DFT results

wurtzite GaN (P6<sub>3</sub>mc, no. 186), fluorine interstitial (F<sub>i</sub>), charge 0, spin 1/2, about Cs symmetry, nucleus: Ga with 4 N at 1.93 to 1.95 Å, 4.1 Å from the atom with the most spin, mean of 2 alike by DD-PBE0 on HSE06 geometries (remark: this charge is never the stable one; the isotropic part lacks core polarization) => A<sub>iso</sub>(⁶⁹Ga) -2.75 MHz, anisotropic part (A∥ − a<sub>iso</sub>)/2 of the ⁶⁹Ga hyperfine interaction 1.85 MHz